First-principles data

r²SCAN gives Co₁₆Ir₃ (P3̄m1) a formation energy per atom of 0.1 eV atom⁻¹.